First-principles data

C40 TaSi2 (P6222), (0001) surface, 4.4 Å film
functional: GGA-PBEsol
vacuum work function: 4.4 eV
measured: TaSi2 (P6222): work function = 4.71 eV (298 K)